First-principles data

Within RPBE, Ru at the coincidence interface of Mo(110) with TiN(001) (one solute atom per 0.84 nm², matched at 12:10 surface cells, rotated by 26.2°, TiN strained by -1.9% and -4.1%) (remark: the same calculation in r2SCAN missed its lab check; an idealized interface, with no sites tried inside the TiN; the fracture surfaces are metastable) is found to have a solute-induced change in the work of separation per solute atom in the Rice-Wang model, solute on the Mo side after fracture (negative = embrittling) of -0.26 eV.
interstitial C at the coincidence interface of Si-terminated CoSi2(111) with N-terminated wurtzite AlN(000-1) (one solute atom per 1.10 nm², matched at 9:13 surface cells, rotated by 13.9°, AlN strained by 0.7% and 0.7%) was studied in RPBE (remark: the same calculation in r2SCAN missed its lab check; an idealized interface, with no sites tried inside the AlN; the conductor would break within itself first), where its solute-induced change in the work of separation per solute atom in the Rice-Wang model, solute on the CoSi$_2$ side after fracture (negative = embrittling) equals 0.84 eV.
Within RPBE, C on the Si site at the coincidence interface between tetragonal MoSi$_2$(110) and Ti-terminated TiN(111) (one solute atom per 0.71 nm², matched at 4:9 surface cells, rotated by 0.1°, TiN strained by 0.9% and 0.6%) (remark: the same calculation in r2SCAN missed its lab check; an idealized interface, with no sites tried inside the TiN; the conductor would break within itself first) is found to have a solute-induced change in the work of separation per solute atom in the Rice-Wang model, solute on the TiN side after fracture (negative = embrittling) of -0.80 eV.
Nb at the Mo(110)/Ru(0001) coincidence interface (one solute atom per 1.05 nm², matched at 15:16 surface cells, rotated by 24.7°, Ru strained by 3% and 0.9%) was studied in RPBE (remark: the same calculation in r2SCAN missed its lab check; an idealized interface, with no sites tried inside the Ru), where its solute-induced change in the work of separation per solute atom in the Rice-Wang model, solute on the Ru side after fracture (negative = embrittling) equals 0.60 eV.
P on the Si site at the (131) twin boundary in C54 TiSi$_2$ (one solute atom per 0.73 nm², with a the shortest axis and c the longest) was studied in GGA-PBEsol (remark: not checked against measurements), where its change in Griffith work of interfacial separation per solute atom (Rice-Wang, negative if embrittling), solute kept at the site where cleavage finds it equals -0.26 eV.
O at the coincidence interface of Mo(110) with β-Si3N4(0001) (one solute atom per 1.05 nm², matched at 15:2 surface cells, rotated by 19.5°, Si3N4 strained by 3.6% and 1.5%) was studied in RPBE (remark: the same calculation in r2SCAN missed its lab check; an idealized interface, with no sites tried inside the Si3N4; the fracture surfaces are metastable), where its solute-induced change in the work of separation per solute atom in the Rice-Wang model, solute on the Mo side after fracture (negative = embrittling) equals -1.38 eV.
Within r²SCAN, Cl replacing Sc at the coincidence interface between Al$_3$Sc(111) and Ti(0001) (one solute atom per 0.87 nm², matched at 1:4 surface cells, rotated by 0°, Ti strained by -1.6% and -1.6%) (remark: this method missed its lab check; an idealized interface, with no sites tried inside the Ti; the conductor would break within itself first) is found to have a solute-induced change in the work of separation per solute atom in the Rice-Wang model, solute on the Al$_3$Sc side after fracture (negative = embrittling) of -0.50 eV and an areal change in work of separation caused by the solute (negative if embrittling), solute on the Al$_3$Sc fracture surface of -0.09 J/m2.
interstitial H at the coincidence interface of C54 TiSi2(001) with Ru(0001) (one solute atom per 0.79 nm², matched at 1:3 surface cells, rotated by 29.9°, Ru strained by 2% and 1.4%, with a the shortest axis and c the longest) was studied in RPBE (remark: the same calculation in r2SCAN missed its lab check; an idealized interface, with no sites tried inside the Ru; the conductor would break within itself first), where its solute-induced change in the work of separation per solute atom in the Rice-Wang model, solute on the TiSi$_2$ side after fracture (negative = embrittling) equals -0.66 eV.
O at the coincidence interface of Cu(111) with N-terminated TiN(111) (one solute atom per 0.66 nm², matched at 4:3 surface cells, rotated by 30°, TiN strained by -2.4% and -2.4%) was studied in r²SCAN (remark: this method missed its lab check; an idealized interface, with no sites tried inside the TiN), where its solute-induced change in the work of separation per solute atom in the Rice-Wang model, solute on the TiN side after fracture (negative = embrittling) equals -0.38 eV and its areal change in work of separation caused by the solute (negative if embrittling), solute on the TiN fracture surface equals -0.09 J/m2.
Cl substituting for Al at the Σ9 (221)[1-10] symmetric tilt grain boundary in CsCl-type RuAl (one solute atom per 0.80 nm²) was studied in RPBE (remark: not checked against measurements), where its change in Griffith work of interfacial separation per solute atom (Rice-Wang, negative if embrittling), solute kept at the site where cleavage finds it equals -2.75 eV.
Within RPBE, copper impurity at the CSL Σ5 (310)[001] symmetric tilt boundary in fcc rhodium (one solute atom per 0.91 nm²) (remark: only its sign in r2SCAN was checked against measurements) is found to have a change in Griffith work of interfacial separation per solute atom (Rice-Wang, negative if embrittling), solute kept at the site where cleavage finds it of -0.09 eV.
Within r²SCAN, B substituting for Si at the coincidence interface of tetragonal MoSi2(110) with Ta-terminated WC-type TaN(0001) (one solute atom per 0.71 nm², matched at 4:9 surface cells, rotated by 0.1°, TaN strained by 2.8% and 2.5%) (remark: this method missed its lab check; an idealized interface, with no sites tried inside the TaN; the host has moments that may be an artifact; the conductor would break within itself first) is found to have a solute-induced change in the work of separation per solute atom in the Rice-Wang model, solute on the MoSi$_2$ side after fracture (negative = embrittling) of 0.78 eV and an areal change in work of separation caused by the solute (negative if embrittling), solute on the MoSi$_2$ fracture surface of 0.18 J/m2.
Within r²SCAN, Cl on an interfacial Si site (coherent interface, C54 TiSi$_2$(001) / O-terminated α-quartz SiO$_2$(0001)) (one solute atom per 0.59 nm², matched at 1:1 surface cells, rotated by 0.1°, SiO2 strained by -2.9% and -3.4%, with a the shortest axis and c the longest) (remark: this method missed its lab check; an idealized interface, with no sites tried inside the SiO2; the fracture surfaces are metastable; the host has moments that may be an artifact; the conductor would break within itself first; the bare oxygen-rich face may have a lower form) is found to have a solute-induced change in the work of separation per solute atom in the Rice-Wang model, solute on the TiSi$_2$ side after fracture (negative = embrittling) of -1.78 eV and an areal change in work of separation caused by the solute (negative if embrittling), solute on the TiSi$_2$ fracture surface of -0.48 J/m2.
Mg at the bcc Mo Σ13 (431)[$\bar{1}$11] symmetric tilt boundary (one solute atom per 1.01 nm²) was studied in GGA-PBEsol (remark: only its sign in r2SCAN was checked against measurements), where its change in ideal work of separation per segregant atom, Rice-Wang thermodynamic model, segregant at its most favourable site on either fracture surface (negative if embrittling) equals -1.47 eV.
Within GGA-PBEsol, S at the fcc Ir Σ7 (321)[$\bar{1}$11] symmetric tilt GB (one solute atom per 0.83 nm²) (remark: only its sign in r2SCAN was checked against measurements) is found to have a change in ideal work of separation per segregant atom, Rice-Wang thermodynamic model, segregant at its most favourable site on either fracture surface (negative if embrittling) of -2.91 eV.
Mg at the Cu(111)‖3C-SiC(111) coincidence interface, SiC being Si-terminated (one solute atom per 0.72 nm², matched at 13:9 surface cells, rotated by 13.9°, SiC strained by -1.4% and -1.4%) was studied in r²SCAN (remark: this method missed its lab check; an idealized interface, with no sites tried inside the SiC; the conductor would break within itself first; includes a transfer of charge that parted faces wouldn't have), where its solute-induced change in the work of separation per solute atom in the Rice-Wang model, solute on the SiC side after fracture (negative = embrittling) equals -0.69 eV and its areal change in work of separation caused by the solute (negative if embrittling), solute on the SiC fracture surface equals -0.15 J/m2.
interstitial H at the Σ5 (210)[001] STGB in CaF2-type NiSi$_2$ (one solute atom per 1.30 nm²) was studied in RPBE (remark: not checked against measurements; the cut leaves faces that lie above the crystal's plain ones), where its change in Griffith work of interfacial separation per solute atom (Rice-Wang, negative if embrittling), solute kept at the site where cleavage finds it equals -0.36 eV.
F at the Rh/TiN coincidence phase boundary with (111) planes facing each other and Ti-terminated TiN (one solute atom per 1.00 nm², matched at 16:13 surface cells, rotated by 13.9°, TiN strained by -0.4% and -0.4%) was studied in RPBE (remark: the same calculation in r2SCAN missed its lab check; an idealized interface, with no sites tried inside the TiN; the conductor would break within itself first), where its solute-induced change in the work of separation per solute atom in the Rice-Wang model, solute on the TiN side after fracture (negative = embrittling) equals -4.22 eV.
Within r²SCAN, As substituting for Si at the coincidence interface of C54 TiSi2(001) with Ti-terminated TiN(111) (one solute atom per 1.38 nm², matched at 7:19 surface cells, rotated by 4.2°, TiN strained by -3.1% and -3.6%, with a the shortest axis and c the longest) (remark: this method missed its lab check; an idealized interface, with no sites tried inside the TiN; may not be fully relaxed; the host has moments that may be an artifact; the interface was relaxed in a higher electronic state; the conductor would break within itself first) is found to have a solute-induced change in the work of separation per solute atom in the Rice-Wang model, solute on the TiSi$_2$ side after fracture (negative = embrittling) of -0.44 eV and an areal change in work of separation caused by the solute (negative if embrittling), solute on the TiSi$_2$ fracture surface of -0.05 J/m2.
interstitial C at the coincidence interface of C54 TiSi2(001) with bcc Ta(110) (one solute atom per 1.18 nm², matched at 6:15 surface cells, rotated by 10.7°, Ta strained by 1.6% and 0.2%, with a the shortest axis and c the longest) was studied in RPBE (remark: the same calculation in r2SCAN missed its lab check; an idealized interface, with no sites tried inside the Ta; the conductor would break within itself first), where its solute-induced change in the work of separation per solute atom in the Rice-Wang model, solute on the Ta side after fracture (negative = embrittling) equals -0.24 eV.
Si substituting for Ni at the coincidence interface of NiAl(110) with O-terminated α-quartz SiO2(0001) (one solute atom per 1.74 nm², matched at 15:8 surface cells, rotated by 30°, SiO2 strained by 2.9% and 0.8%) was studied in r²SCAN (remark: this method missed its lab check; an idealized interface, with no sites tried inside the SiO2; the partner has distorted; the conductor would break within itself first; the fracture surfaces are metastable; the bare oxygen-rich face may have a lower form), where its solute-induced change in the work of separation per solute atom in the Rice-Wang model, solute on the NiAl side after fracture (negative = embrittling) equals -0.06 eV and its areal change in work of separation caused by the solute (negative if embrittling), solute on the NiAl fracture surface equals -0.01 J/m2.
titanium impurity at the CSL Σ5 (310)[001] symmetric tilt boundary in fcc copper (one solute atom per 0.81 nm²) was studied in r²SCAN (remark: only its sign was checked against measurements), where its change in Griffith work of interfacial separation per solute atom (Rice-Wang, negative if embrittling), solute kept at the site where cleavage finds it equals 1.10 eV and its W$_{sep}$(segregated) − W$_{sep}$(clean), as-cleaved solute position equals 0.22 J/m2.
substitutional Cl on W sites at the (103)[010] symmetric tilt grain boundary of C11b-WSi$_2$ (one solute atom per 1.00 nm²) was studied in r²SCAN (remark: not checked against measurements; a lower, rearranged form isn't counted), where its change in Griffith work of interfacial separation per solute atom (Rice-Wang, negative if embrittling), solute kept at the site where cleavage finds it equals -6.04 eV, its W$_{sep}$(segregated) − W$_{sep}$(clean), as-cleaved solute position equals -0.97 J/m2 and its surface binding energy of the solute with respect to a substitutional site in bulk WSi$_2$, solute left in place on cleavage, negative for binding equals -7.36 eV.
substitutional Ti on the Al site at the Σ3 (112)[1$\bar{1}$0] symmetric tilt grain boundary of CsCl-type IrAl (one solute atom per 0.88 nm²) was studied in r²SCAN (remark: not checked against measurements), where its change in Griffith work of interfacial separation per solute atom (Rice-Wang, negative if embrittling), solute kept at the site where cleavage finds it equals 0.39 eV, its W$_{sep}$(segregated) − W$_{sep}$(clean), as-cleaved solute position equals 0.07 J/m2 and its surface binding energy of the solute with respect to a substitutional site in bulk IrAl, solute left in place on cleavage, negative for binding equals 0.09 eV.
interstitial N at the coincidence interface of C54 TiSi2(001) with two sheets of graphene (one solute atom per 0.59 nm², matched at 1:4 surface cells, rotated by 0.1°, graphene strained by -2.8% and -3.4%, with a the shortest axis and c the longest) was studied in r2SCAN+rVV10 (remark: the same calculation in r2SCAN missed its lab check; an idealized interface, with no sites tried inside the graphene; may not be fully relaxed), where its solute-induced change in the work of separation per solute atom in the Rice-Wang model, solute on the TiSi$_2$ side after fracture (negative = embrittling) equals -0.36 eV and its areal change in work of separation caused by the solute (negative if embrittling), solute on the TiSi$_2$ fracture surface equals -0.10 J/m2.
Within GGA-PBEsol, S substituting for Si at the coincidence interface of tetragonal WSi2(110) with Ti-terminated TiN(111) (one solute atom per 0.71 nm², matched at 4:9 surface cells, rotated by 0.2°, TiN strained by 1.2% and 0.4%) (remark: the same calculation in r2SCAN missed its lab check; an idealized interface, with no sites tried inside the TiN; the conductor would break within itself first) is found to have a solute-induced change in the work of separation per solute atom in the Rice-Wang model, solute on the TiN side after fracture (negative = embrittling) of -2.30 eV.
Within r²SCAN, Si-site C at the commensurate B20 CoSi(001)/TiN(111) heterointerface, N-terminated on the TiN side (one solute atom per 1.15 nm², matched at 6:15 surface cells, rotated by 0°, TiN strained by 1.5% and -2.4%) (remark: this method missed its lab check; an idealized interface, with no sites tried inside the TiN; may not be fully relaxed; the host has moments that may be an artifact; the interface was relaxed in a higher electronic state) is found to have a solute-induced change in the work of separation per solute atom in the Rice-Wang model, solute on the TiN side after fracture (negative = embrittling) of 1.69 eV and an areal change in work of separation caused by the solute (negative if embrittling), solute on the TiN fracture surface of 0.24 J/m2.
Within r²SCAN, O in an interstitial site at the commensurate Al$_3$Sc(111)/TaN(0001) interface, TaN in the WC-type structure with Ta termination (one solute atom per 0.87 nm², matched at 1:4 surface cells, rotated by 0°, TaN strained by -1.6% and -1.6%) (remark: this method missed its lab check; an idealized interface, with no sites tried inside the TaN; the host has moments that may be an artifact; the conductor would break within itself first) is found to have a solute-induced change in the work of separation per solute atom in the Rice-Wang model, solute on the Al$_3$Sc side after fracture (negative = embrittling) of -1.47 eV and an areal change in work of separation caused by the solute (negative if embrittling), solute on the Al$_3$Sc fracture surface of -0.27 J/m2.
Within r²SCAN, P on the Al site at the (101)[010] symmetric tilt grain boundary in θ-CuAl$_2$ (one solute atom per 0.92 nm²) (remark: not checked against measurements; a lower structure of the clean boundary exists) is found to have a change in ideal work of separation per segregant atom, Rice-Wang thermodynamic model, segregant at its most favourable site on either fracture surface (negative if embrittling) of -0.68 eV, a ΔW$_{sep}$ (solute at its lowest-energy fracture-surface site) of -0.12 J/m2 and an energy to transfer the solute from a substitutional site in bulk CuAl$_2$ to its most stable site on either fracture surface of -0.93 eV.
Cl_Ni at the Σ5 (210)[001] STGB of CsCl-type NiAl (one solute atom per 0.73 nm²) was studied in r²SCAN (remark: not checked against measurements; a lower, rearranged form isn't counted; the host has moments that may be an artifact), where its change in Griffith work of interfacial separation per solute atom (Rice-Wang, negative if embrittling), solute kept at the site where cleavage finds it equals -3.93 eV, its W$_{sep}$(segregated) − W$_{sep}$(clean), as-cleaved solute position equals -0.86 J/m2 and its surface binding energy of the solute with respect to a substitutional site in bulk NiAl, solute left in place on cleavage, negative for binding equals -5.36 eV.
Within GGA-PBEsol, Cl on the Ni site at the coincidence interface between NiAl(110) and Ta-terminated TaN(0001) in the WC structure (one solute atom per 1.51 nm², matched at 13:20 surface cells, rotated by 16.1°, TaN strained by 1.5% and -0.6%) (remark: the same calculation in r2SCAN missed its lab check; an idealized interface, with no sites tried inside the TaN; the conductor would break within itself first) is found to have a solute-induced change in the work of separation per solute atom in the Rice-Wang model, solute on the NiAl side after fracture (negative = embrittling) of -2.94 eV.
interfacial P in the Cu(111)/Si$_3$N$_4$(0001) coincidence interface (beta polymorph of Si$_3$N$_4$) (one solute atom per 0.50 nm², matched at 9:1 surface cells, rotated by 0°, Si3N4 strained by -0.3% and -0.3%) was studied in r²SCAN (remark: this method missed its lab check; an idealized interface, with no sites tried inside the Si3N4; may not be fully relaxed; the conductor would break within itself first; the fracture surfaces are metastable; includes a transfer of charge that parted faces wouldn't have), where its solute-induced change in the work of separation per solute atom in the Rice-Wang model, solute on the Si$_3$N$_4$ side after fracture (negative = embrittling) equals 0.17 eV and its areal change in work of separation caused by the solute (negative if embrittling), solute on the Si$_3$N$_4$ fracture surface equals 0.05 J/m2.